DFT results

Within HSE06, SrTi(BO3)2 [R-3] is found to have a calculated band gap of 4.9 eV.

Within r²SCAN, the TaGa2Sr2SbO10 (110) surface [P-1, no. 2] is found to have an E_surf of 1.1 J m-2.

Within r2SCAN+rVV10, GaMg2AgS4 [I-42m, no. 121] is found to have a shear elastic modulus of 20 GPa and a tensile modulus of 55 GPa.

Zr2SeS5 [Pm] was studied in r2SCAN+rVV10, where its ρ equals 4.05 g/cm^3, its formation energy ΔEcp relative to the most competing phases equals 36 meV/atom and its cohesive energy of the solid equals 5.13 eV/atom.

Within r²SCAN, Ba3Zr2O7 [I4/mmm] is found to have a high-frequency dielectric constant ε∞ (r2SCAN) of 4.27.

Within Boltzmann equation in r2SCAN, HgKSbS3 [C2/c, no. 15] is found to have a fraction of the phonon thermal conductivity carried by interband tunneling at 300 K (r2SCAN BTE) of 28.42 %, a r2SCAN Boltzmann-transport lattice thermal conductivity anisotropy (highest/lowest direction) at 300 K of 2.18, a smallest eigenvalue of the κL tensor at 300 K (r2SCAN-BTE) of 0.30 W/m·K, a mean ratio of phonon line width to phonon frequency at 300 K (DFT-BTE, r2SCAN) of 5.80 % and a Tr(κL)/3 (r2SCAN, T = 300 K) of 0.528 W/m·K.

Bi2Au6Ca [P3m1, no. 156] was studied in r2SCAN+rVV10, where its bulk elastic modulus equals 109 GPa.

Within r2SCAN+rVV10, CrSr5N5 [C2/m, no. 12] is found to have a calculated band gap of 0.3 eV.

TaLaO4 [Cmc21, no. 36] was studied in HSE06, where its calculated band gap equals 4.9 eV.

Ga2La2Si3 [C2/m, no. 12] was studied in r²SCAN, where its E_form equals -0.6 eV/atom.

Within r2SCAN+rVV10, for the best-conducting or the mean polarisation, Sc2SrO2 [I4/mmm, no. 139] (remark: above a zero of ε1 at 2.22 eV that is too damped to count) is found to have a lowest plasmon energy ħω_p (highest-conductivity or averaged polarization) of 11.98 eV.

Te2SO7 [Pmn21, no. 31] was studied in r2SCAN+rVV10, where its E_form equals -1.3 eV/atom.